DFT results

[PET-OMAD-S (machine-learned potential)] Ta3NbP4 [Cm]: VRH shear modulus G = 103.5 GPa, modulus of elasticity (Hill average) = 256.9 GPa, ω_max(Γ) of the simulation cell = 424.8 cm⁻¹, E_mix (ref. TaP and NbP, both Cmcm) = -0.572 meV/atom, Poisson's ratio ν_H in the Hill approximation = 0.241, polycrystalline longitudinal elastic wave velocity v_l = 5.367 km s⁻¹
[PET-OMAD-S (machine-learned potential)] Pt8Mg [I4/mmm, no. 139]: VRH shear modulus G = 79.18 GPa, modulus of elasticity (Hill average) = 214.1 GPa, single-crystal elastic constant C11 = 363.5 GPa, single-crystal elastic constant C12 = 158.7 GPa, single-crystal elastic constant C13 = 204.2 GPa, single-crystal elastic constant C33 = 308.8 GPa
[PBEsol] Hf3ZrO8 [I-42m]: VRH shear modulus G = 76.19 GPa, modulus of elasticity (Hill average) = 203.1 GPa, E_mix (ref. HfO2 and ZrO2, both P42/nmc) = 0.655 meV/atom, Poisson's ratio ν_H in the Hill approximation = 0.333
[PET-OMat-S (machine-learned potential)] GaAl3Fe6Re6 [Fmm2, no. 42]: VRH shear modulus G = 70.99 GPa, modulus of elasticity (Hill average) = 189.6 GPa, ω_max(Γ) of the simulation cell = 389.1 cm⁻¹, Poisson's ratio ν_H in the Hill approximation = 0.335, polycrystalline longitudinal elastic wave velocity v_l = 4.816 km s⁻¹, isotropic aggregate V_S = 2.397 km s⁻¹
[MACE-MPA-0 (machine-learned potential)] AlCuCa [I4/mmm, no. 139]: VRH shear modulus G = 27.36 GPa, modulus of elasticity (Hill average) = 69.04 GPa, single-crystal elastic constant C11 = 89.69 GPa, single-crystal elastic constant C12 = 23.97 GPa, single-crystal elastic constant C13 = 34.95 GPa, single-crystal elastic constant C33 = 68.26 GPa
[PBEsol] GaCdZnAgTe4 [Pm, no. 6]: VRH shear modulus G = 15.57 GPa, modulus of elasticity (Hill average) = 41.91 GPa, ω_max(Γ) of the simulation cell = 215.7 cm⁻¹, E_mix (ref. AgCd2GaTe4 and AgZn2GaTe4, both Pm) = -1.639 meV/atom, Poisson's ratio ν_H in the Hill approximation = 0.345, polycrystalline longitudinal elastic wave velocity v_l = 3.347 km s⁻¹
[SevenNet-l3i5 (machine-learned potential)] W2Cr3V3 [C2, no. 5]: VRH shear modulus G = 51.37 GPa, modulus of elasticity (Hill average) = 143.8 GPa, ω_max(Γ) of the simulation cell = 286.9 cm⁻¹, E_mix (ref. V3W and Cr3W, both Immm) = -28.98 meV/atom, Poisson's ratio ν_H in the Hill approximation = 0.400, polycrystalline longitudinal elastic wave velocity v_l = 5.404 km s⁻¹
[PBEsol] LaTaN2O [Pmc21]: VRH shear modulus G = 100.2 GPa, modulus of elasticity (Hill average) = 254.6 GPa, Poisson's ratio ν_H in the Hill approximation = 0.271, polycrystalline longitudinal elastic wave velocity v_l = 5.873 km s⁻¹, isotropic aggregate V_S = 3.294 km s⁻¹
[SevenNet-l3i5 (machine-learned potential)] Sc2SiGeO7 [Imma]: VRH shear modulus G = 122.6 GPa, modulus of elasticity (Hill average) = 311.7 GPa, ω_max(Γ) of the simulation cell = 816.9 cm⁻¹, Poisson's ratio ν_H in the Hill approximation = 0.272, polycrystalline longitudinal elastic wave velocity v_l = 9.209 km s⁻¹, isotropic aggregate V_S = 5.157 km s⁻¹
[PET-OMat-S (machine-learned potential)] Ni5PdCo2 [R3m, no. 160]: VRH shear modulus G = 89.50 GPa, modulus of elasticity (Hill average) = 231.0 GPa, single-crystal elastic constant C11 = 327.6 GPa, single-crystal elastic constant C12 = 125.6 GPa, single-crystal elastic constant C13 = 100.1 GPa, single-crystal elastic constant C33 = 348.9 GPa
[PET-MAD-S 1.6 (machine-learned potential)] ordered LaIn0.25Ga0.75 [R-3m, no. 166]: VRH shear modulus G = 10.99 GPa, modulus of elasticity (Hill average) = 30.63 GPa, single-crystal elastic constant C11 = 75.31 GPa, single-crystal elastic constant C12 = 43.36 GPa, single-crystal elastic constant C13 = 23.59 GPa, single-crystal elastic constant C33 = 99.95 GPa
[GFN1-xTB (tight binding)] Al4Ga6P8SbAs [Pm, no. 6]: VRH shear modulus G = 34.18 GPa, modulus of elasticity (Hill average) = 87.74 GPa, ω_max(Γ) of the simulation cell = 397.2 cm⁻¹, E_mix (ref. Ga3Al2P4As and Ga3Al2P4Sb, both R3m) = -2.615 meV/atom, Poisson's ratio ν_H in the Hill approximation = 0.283, empirically estimated Vickers hardness = 5.161 GPa